Computed values

1. near-interface Si dangling bond backed by three Si, HfO$_2$ on Si(001), 0.6 Å into the Si from interface 1, the upper (001) face of Si against HfO2, total charge 0, reaction: Si-H + H2O → Si-OH + H2: HISS (remark: one path at one site in one model; an end point may not be fully relaxed; not checked against measurements) relative energy of the initial configuration (zero: neutral passivated defect alone + gaseous H$_2$O) -0.04 eV, E$_{TS}$ − [E(neutral passivated site) + E(H$_2$O, gas)] 2.05 eV, final-state energy relative to the isolated neutral passivated site and gas-phase H$_2$O 0.21 eV
2. a Si dangling bond (backed by three Si) near the interface of Al2O3 on Si(001), 0.5 Å into the Si from interface 2, the lower (001) face of Si against Al2O3, total charge 0, reaction: Si-H + H2O → Si-OH + H2: r²SCAN (remark: one path at one site in one model; the reactants have a lower arrangement; not checked against measurements) relative energy of the initial configuration (zero: neutral passivated defect alone + gaseous H$_2$O) -0.37 eV